compound & space group & method & average volume per atom [Å3/atom] \\
\hline
Cu2InAlSe4 & I-4 & r2SCAN+D3(BJ)-ATM & 22.8 \\